First-principles data

When an O atom (bonded to 2 In and 1 Ga; 2.79 Å from the defect) at interstitial H (charge -1; as H on metal; nearest metals In at 1.8 Å, In at 1.9 Å, Zn at 3.0 Å, In at 3.2 Å and Ga at 3.2 Å) in amorphous In-Ga-Zn oxide (In:Ga:Zn = 3:2:1) is calculated with HSE06 on r2SCAN geometries (remark: such values missed their lab check; a learned potential made the glass; usually not the lowest form at this charge; includes a lasting rearrangement of the glass), the C_Q(¹⁷O) is 4.88 MHz.
When an O atom (bonded to 2 Ga and 1 Zn; 2.88 Å from the defect) at an O vacancy (charge +2; the missing O was bonded to 1 Ga and 3 Zn; nearest metals Zn at 2.2 Å, Zn at 2.4 Å, Zn at 2.8 Å, Ga at 2.9 Å and Ga at 3.1 Å) in amorphous gallium-zinc oxide (1:5 Ga:Zn) is calculated with HSE06 on r2SCAN geometries (remark: such values missed their lab check; a learned potential made the glass; includes a lasting rearrangement of the glass), the C_Q(¹⁷O) is 6.77 MHz.